* cryolite-type F6Na3Sc, Se replacing F (SeF) (site 1 of 3), 1 in every 24 substituted: DFT (r2SCAN) substitutional energy 6.37 eV
* orthorhombic AsB5N4 in Imm2, Si replacing B (SiB) (next to 4 N), 1 in every 25 substituted: BEEF-vdW electronic DOS in a window of about ±0.4 eV centered on the Fermi energy 0.046 states/eV per atom
* cubic CoIn3Mg in Pm-3m: PET-OMat-S (machine-learned potential) incompressibility 52 GPa
* orthorhombic FeRu3Zn12 in Amm2: PET-OMat-S (machine-learned potential) v_t (polycrystal) 2.602 km s⁻¹, θ_D from elastic constants 360.5 K